crystal & space group & functional & formation energy [eV per atom] & expt. \\
\hline
Mg₃(AsO₄)₂ & P4₃32, No. 212 & hybrid DFT (HSE06) & -2.08 & Mg3(AsO4)2 (phase not stated): formation enthalpy -3059.8 kJ/mol, or -2.4394 eV/atom (single crystal, 298.15 K) \\
Al2V4O13 & P-1 & DFT (r2SCAN) & -2.70 & - \\
CuZnSe₂ & R3m, No. 160 & optB86b-vdW & -0.36 & - \\
Ta₁₂Nb₃Hg₃N₇ & P3̄1m, No. 162 & DFT (r2SCAN) & -0.83 & - \\